## CuCrO2 (C2/m), Co substituting for Cr, 1 in 8
DFT (PBEsol) results
net spin magnetization integrated over the cell: 3.001 Bohr magnetons
largest atomic spin magnetic moment: 2.672 Bohr magnetons

## orthorhombic Bi2Se3 (Pnma), (100) surface, 17.5 Å film
HSE06@PBE results
conduction band minimum below the vacuum level: 4.23 eV